[r2SCAN+rVV10] MnAlO3(OH) (Pm, no. 6), (100) slab (remark: may be polar): surface energy = 1.41 J/m²
[GGA-PBEsol] PrH3(11-1) surface (C2/m, no. 12): surface energy = 0.70 J/m²
[r2SCAN meta-GGA] ordered PbZr0.5Ti0.5O3(211) surface (P4mm, no. 99): surface energy = 0.96 J/m²
[r2SCAN+rVV10] Ni11IrTa6Te12(100) surface (Cm, no. 8), non-spin-polarized: surface energy = 0.20 J/m²
[r2SCAN+rVV10] Cu3ZnTe4(201) surface (Cm, no. 8): surface energy = 0.49 J/m²
[r2SCAN meta-GGA] FeIr4Al2B(001) surface (Amm2, no. 38): surface energy = 2.21 J/m²
[r2SCAN meta-GGA] Na2BeSiO4(301) surface (I-4, no. 82): surface energy = 0.93 J/m²
[r2SCAN meta-GGA] CuReN2(10-10) surface (P63/mmc, no. 194): surface energy = 2.58 J/m²
[r2SCAN meta-GGA] SnPO3Cl3(001) surface (C2/m, no. 12): surface energy = 0.01 J/m²
[r2SCAN meta-GGA] Lu3MgZrN5(01-13) surface (P3m1, no. 156): surface energy = 1.35 J/m²
[r2SCAN meta-GGA] Ti8Fe16AlSi7 (Fm-3m), (210) surface, no spin: surface energy = 3.32 J/m²
[r2SCAN+rVV10] ordered PrB2O4I0.5Cl0.5(001) surface (P1, no. 1): surface energy = 0.28 J/m²
[r2SCAN meta-GGA] Sc3Co3GaGe2 (P-62m), (20-21) surface: surface energy = 1.73 J/m²
[r2SCAN meta-GGA] ordered AgHg0.5Zn0.5F2(110) surface (I-42m, no. 121): surface energy = 0.05 J/m²
[r2SCAN meta-GGA] FeNi2Ge2As(301) surface (Pnma, no. 62): surface energy = 1.28 J/m²
[r2SCAN meta-GGA] K8Ag2WS8(110) surface (C2, no. 5) (remark: perhaps lowered by a distortion): surface energy = 0.28 J/m²